{"formula": "Ag4Pd4Ge", "sg": "I4/mmm", "xc": "HSE12s", "remark": "without LO-TO splitting", "highest zone-center phonon frequency [cm-1]": 184}
{"formula": "Nb₄TaMo", "sg": "P3̄m1, No. 164", "xc": "MACE-MPA-0 (machine-learned potential)", "remark": "without LO-TO splitting", "highest zone-center phonon frequency [cm-1]": 225}
{"formula": "Ba2MgF6", "sg": "I4/mmm", "case": "-0.75% biaxial strain in the (001) plane", "xc": "GGA-PBEsol", "remark": "without LO-TO splitting", "highest zone-center phonon frequency [cm-1]": 524}
{"formula": "eta-Ti₃N₂", "case": "at p = 5 GPa", "xc": "r²SCAN", "remark": "without LO-TO splitting", "highest zone-center phonon frequency [cm-1]": 563}
{"formula": "Hf2ZrIn3", "sg": "Cmmm", "xc": "HISS", "remark": "without LO-TO splitting", "highest zone-center phonon frequency [cm-1]": 201}
{"formula": "Ga2NSb", "sg": "Pmc21", "xc": "r²SCAN", "remark": "without LO-TO splitting", "highest zone-center phonon frequency [cm-1]": 563}
{"formula": "Cu₂GeTe₃", "sg": "Imm2, No. 44", "case": "-2.25% [001] uniaxial strain", "xc": "PET-OMat-S (machine-learned potential)", "remark": "without LO-TO splitting", "highest zone-center phonon frequency [cm-1]": 208}
{"formula": "LaHTe₂", "sg": "P2₁/m, No. 11", "xc": "r²SCAN", "remark": "without LO-TO splitting", "highest zone-center phonon frequency [cm-1]": 2099}
{"formula": "SrS", "sg": "P6₃/mmc, No. 194", "xc": "r²SCAN", "remark": "without LO-TO splitting", "highest zone-center phonon frequency [cm-1]": 253}
{"formula": "Cd₂Hg₄STe₅", "sg": "P3m1, No. 156", "case": "ε = +1.5% along [11̄00], all other strain components zero", "xc": "PET-MAD-S 1.6 (machine-learned potential)", "remark": "without LO-TO splitting", "highest zone-center phonon frequency [cm-1]": 251}
{"formula": "AlRhF₆", "sg": "R3̄, No. 148", "xc": "GGA-PBEsol", "remark": "without LO-TO splitting", "highest zone-center phonon frequency [cm-1]": 645}
{"formula": "HfTaNi4Si4", "sg": "Cmmm", "case": "at 10 GPa", "xc": "HSE", "remark": "without LO-TO splitting", "highest zone-center phonon frequency [cm-1]": 578}
{"formula": "TaNb2Au6Pb3", "sg": "Cmmm", "xc": "PET-OMAD-S (machine-learned potential)", "remark": "without LO-TO splitting", "highest zone-center phonon frequency [cm-1]": 189}
{"formula": "RuPt₂Ag", "sg": "P4/mmm, No. 123", "xc": "PET-OMAD-S (machine-learned potential)", "remark": "without LO-TO splitting", "highest zone-center phonon frequency [cm-1]": 225}
{"formula": "spinel CdIn2O4", "sg": "Fd-3m", "case": "+1.2% biaxial strain in the (111) plane", "xc": "r²SCAN", "remark": "without LO-TO splitting", "highest zone-center phonon frequency [cm-1]": 590}
{"formula": "Co₂NiSi₃", "sg": "C2/m, No. 12", "xc": "r²SCAN", "remark": "without LO-TO splitting", "highest zone-center phonon frequency [cm-1]": 427}